Simulation summary

| Crystal | Space group | Case | Functional | Mean in-plane tensile surface stress [N/m] |
|---|---|---|---|---|
| K2Hg3Ge2S8 | C2 | (10-1) surface, ending in 2 S over 2 S and Ge | r2SCAN+rVV10 | 0.6 |
| Mg2Sc6N(111) surface | Fm-3m | outermost layer Sc3Mg, subsurface N | DFT-r2SCAN | 0.6 |
| YZrAs2 | R-3m | (10-14) surface, ending in YZrAs2 over YZrAs2 | DFT-r2SCAN | 1.9 |
| SnNi2Zr2(110) surface | P4/mbm | outermost layer half a plane of Sn, subsurface Zr | DFT-r2SCAN | 1.4 |
| Al2Pd3Mg(001) surface | P4/mmm | outermost layer half a plane of Mg, subsurface Pd | DFT-r2SCAN | 0.9 |
| NbGe2 | P6222 | (11-21) surface, ending in NbGe2 over NbGe2 and NbGe2 | DFT-r2SCAN | 1.2 |
| La5Co2 | C2/c | (110) surface, ending in La over Co | DFT-r2SCAN | 0.3 |
| GaCa3Na3P4(10-10) surface | P63mc | outermost layer Ca, subsurface 2 Na | DFT-r2SCAN | 0.0 |
| La2ZnGa10 | I4/mmm | (101) surface, ending in Ga over Ga, Ga, Ga and La | DFT-r2SCAN | 1.5 |
| SnNiMgO4(110) surface | Imma | outermost layer half a plane of Mg, subsurface NiSnO4 | r2SCAN+U | 0.5 |
| PbCuHo(10-10) surface | P63mc | outermost layer half a plane of Ho, subsurface CuPb | DFT-r2SCAN | -0.2 |
| antiperovskite SnY3C(110) surface | - | outermost layer half a plane of Y, subsurface YSnC | DFT-r2SCAN | 1.5 |